DFT results

| Compound | Symmetry | Case | Method | Calculated smallest direct gap [eV] |
|---|---|---|---|---|
| SrGeN2 | P21/c | - | HSE12s+SOC | 4.177 |
| ordered CdS0.2Te0.8 | Imm2 | (100)-oriented surface, t_film = 9.0 Å | mBEEF | 1.862 |
| LiC2HO2 | P-1 | (010)-oriented surface, t_film = 14.1 Å | r²SCAN+rVV10 | 3.417 |
| LaO2 (lanthanum oxide) | C2/m | (010)-oriented surface, t_film = 8.2 Å | DFT (PBEsol) | 2.672 |
| RbMgAgTe2 (rubidium magnesium silver telluride) | I-4m2 | - | hybrid DFT (HSE06) | 2.332 |
| distorted perovskite strontium hafnium sulfide | - | (100)-oriented surface, t_film = 14.1 Å | hybrid DFT (HSE06) | 2.621 |
| ZrSSe | Pmn2_1 | free-standing 2D crystal, 1L | r²SCAN+D3(BJ)-ATM | 1.153 |
| SrAu2SiSe4 | I222 | (100)-oriented surface, t_film = 13.1 Å | SCAN+rVV10 | 1.965 |